First-principles data

tetragonal La9Mg2Sc (space group P4/mmm, tetragonal) by r2SCAN meta-GGA => stiffness coefficient c11 46.7 GPa, stiffness coefficient c12 18.7 GPa, stiffness coefficient c13 18.0 GPa, stiffness coefficient c33 47.9 GPa, stiffness coefficient c44 22.6 GPa, stiffness coefficient c66 23.6 GPa
tetragonal CuGeHf (space group I4/mmm, tetragonal) by r2SCAN meta-GGA => average QTAIM charge of Hf 1.49 e, average QTAIM charge of Cu -0.22 e, average QTAIM charge of Ge -1.27 e
rhombohedral MgPd12Ti6 (space group R-3, rhombohedral) by r2SCAN meta-GGA => electronic density of states at the Fermi level N(E_F) 0.71 per eV per atom
tetragonal CuInMg2 (space group I4/mmm, tetragonal) by r2SCAN meta-GGA => reflectance at a wavelength of 450 nm 78 %, reflectance at a wavelength of 550 nm 79 %, reflectance at a wavelength of 633 nm 78 %, reflectance at a wavelength of 650 nm 78 %